Q: What does rev-vdW-DF2 give for H2 on Al/Sc-terminated Al3Sc(111)?
A: The minimum bond length from adsorbed-species hydrogen to surface scandium is 2.18 Å and the d(H–H) in the adsorbate is 0.78 Å.